DFT results

crystal & symmetry & functional & volume [Å³/atom] \\
\hline
Sn3SiAs4S4 & P1 & r²SCAN+D3(BJ) & 26.3 \\
TiIr2 & Fd-3m & MACE-MPA-0 (machine-learned potential) & 16.0 \\
BaPdO3 & C2/m & PBEsol & 14.6 \\
NbVMoSi & Ama2 & r²SCAN+SOC & 14.6 \\
Al2SSe2 & Imm2 & r2SCAN & 24.3 \\
MnNi4Si5Ge & Cm & r2SCAN & 13.6 \\
ZrCu3 & P63/mmc & PBEsol & 14.2 \\
NbTeSeI2 & C2/m & MACE-MPA-0+D3(BJ) (machine-learned potential) & 30.2 \\
WFe2Ni & I-4m2 & r2SCAN & 12.1 \\
TaVSi2AsP & P4mm & r2SCAN & 14.7 \\
B3AlNAs3 & Amm2 & MACE-MPA-0 (machine-learned potential) & 13.4 \\
CoCr2Se4 & C2/m & PBEsol & 17.2 \\